First-principles data

We ran r²SCAN+rVV10 on a top Cu atom (originally bonded to 4 Cl) carrying 2 py (py = pyridine) on CuCl2(001) (1.67 nm² cell) (remark: a lower magnetic state may exist; a state may be metastable) and found that its Bader charge q of the copper atom is 1.05 e, its sum of the Bader charges of the ligands is 0.35 e, its displacement of the Cu atom away from the surface is 2.50 Å, its shortest copper–surface bond length is 2.29 Å and its number of bonds still linking the Cu atom to the surface is 3.